First-principles data

r2SCAN+U run on monoclinic NiMoO3F in Cc finished: net spin moment = 0.00 μ_B/atom
r2SCAN+rVV10 run on monoclinic AuSiAs in Cc finished: calculated density = 8.21 g/cm3, atomisation energy per atom = 3.84 eV atom⁻¹, DOS at E_F = 0.088 per eV per atom